Computed values

| formula | space group | system | functional | remark | result |
|---|---|---|---|---|---|
| MoPd5 | Cmmm | (010) surface, 5.8 Å film | PET-MAD-S 1.6 (machine-learned potential) | - | surface energy per unit area 1.50 J m⁻² |
| A15 Mo3Si | Pm-3n | Ni substituting for Si, 1 in 8 | r2SCAN meta-GGA | - | DOS within ~0.4 eV of E_F 0.470 states/eV per atom |
| SnCaP2O8 | C2/m, #12 | substitutional Sb impurity at the Sn site (Sb_Sn), 1/4 substitution | r²SCAN+rVV10 | - | net spin magnetization integrated over the cell 1 Bohr magnetons; largest local magnetic moment (spin contribution) 0.229 Bohr magnetons |
| CoTeBr | C2/m | neutral Co interstitial, 36-atom cell, from the pure elements | r²SCAN+rVV10 | doubtful | formation energy 1.45 eV |